Calculated properties

1. PdSrTe [#109]: r2SCAN calculated smallest direct gap 0.589 eV
2. NbYN₂ [#62]: PBEsol elastic Debye temperature 635.3 K